Simulation summary

formula  symmetry  theory  bulk elastic modulus [GPa]
Na4Ca4Mn8Sn3Sb5  P4mm  r2SCAN  39
triclinic FeWO3N  P-1  r2SCAN+U  198
cubic Zr3Nb3O  Fd-3m  r2SCAN  146
orthorhombic CaNiIn2  Cmcm  r2SCAN  64
orthorhombic Zn2CoMn9N12  Fmmm  r2SCAN  233
trigonal Ca2Y3Se4I2  P-3m1  r2SCAN+rVV10  39
LiZrIrSn  F-43m  r2SCAN+rVV10  154
orthorhombic KC4  Immm  r2SCAN+rVV10  61
Y2SnTe4  P4/mmm  r2SCAN+rVV10  51
SrGa2Ge2As2  R-3m  r2SCAN+rVV10  64
orthorhombic K2MgTe2  Cmc21  r2SCAN+rVV10  20
orthorhombic PoO2  Pbca  r2SCAN  70